Calculated properties

At the DFT (r2SCAN) level, a TiSi₂/Si(001) stack, with Be segregation shows an energy per unit interface area of 1.54 J m-2.
According to DFT (r2SCAN), a Pd₃P/GaN(0001) stack has an energy per unit interface area of 1.29 J m-2.
According to DFT (r2SCAN), a V₃Rh/GaN(0001̄) stack has an energy per unit interface area of 1.19 J m-2.
At the DFT (r2SCAN) level, a VB₂/Si(111) stack shows an energy per unit interface area of 1.52 J m-2.